First-principles data

Q: What does r2SCAN+SOC give for Pd9Mg2Zn (P-3m1)?
A: The volume is 15.0 Å³/atom.